Simulation summary

According to r2SCAN + T-matrix, a Fe-for-In substitution (Fe_In) in InP (charge -1, 4 unpaired electrons) (remark: not checked against measurements; the defect's scattering is probably a little low; a charged defect's resonance can depend on the cell's size; leaves out scattering by the defect's spin or reorientation) has a lowest resonant phonon-scattering frequency (sharp or broad, from the scattering phase shifts) of 2.4 THz. At the HSE06 level, the Fe_Ga substitutional defect near the Al₂O₃/GaN(0001) interface (3.4 Å into the GaN from interface 1, the Ga face, (0001), of GaN against Al2O3) (remark: one site in one model; one charge is only metastable) shows a transition level above valence band of GaN (+1/0) of -0.03 eV.